{"compound": "trigonal Ga3PAsSb", "space_group": "P3m1, No. 156", "method": "GGA-PBEsol", "elastic constant C44 [GPa]": 34.57, "Poisson's ratio (Hill average)": 0.248, "Vickers hardness (empirical estimate) [GPa]": 5.958, "longitudinal speed of sound in a polycrystal [km/s]": 4.803, "transverse speed of sound in a polycrystal [km/s]": 2.780, "elastic Debye temperature [K]": 319.9}
{"compound": "rhombohedral CdZn4S5", "space_group": "R3m, No. 160", "method": "Stillinger-Weber (force field)", "elastic constant C44 [GPa]": 24.86, "Poisson's ratio (Hill average)": 0.336, "longitudinal speed of sound in a polycrystal [km/s]": 5.260, "transverse speed of sound in a polycrystal [km/s]": 2.614, "elastic Debye temperature [K]": 318.0}
{"compound": "trigonal LaIn2NC2", "space_group": "P-3m1, No. 164", "method": "MACE-MPA-0 (machine-learned potential)", "elastic constant C44 [GPa]": 47.84, "Poisson's ratio (Hill average)": 0.328, "longitudinal speed of sound in a polycrystal [km/s]": 4.560, "transverse speed of sound in a polycrystal [km/s]": 2.307, "elastic Debye temperature [K]": 308.7}
{"compound": "chalcopyrite MgSiAs2", "space_group": "I-42d", "method": "r2SCAN meta-GGA", "elastic constant C44 [GPa]": 47.81, "Poisson's ratio (Hill average)": 0.289, "longitudinal speed of sound in a polycrystal [km/s]": 5.529, "transverse speed of sound in a polycrystal [km/s]": 3.012, "elastic Debye temperature [K]": 349.9}